Ag2AuIn (space group I4/mmm, no. 139)
functional: DFT-r2SCAN
reflectance at a wavelength of 450 nm: 82 %
reflectance at a wavelength of 550 nm: 83 %
reflectance at a wavelength of 633 nm: 80 %
reflectance at a wavelength of 650 nm: 79 %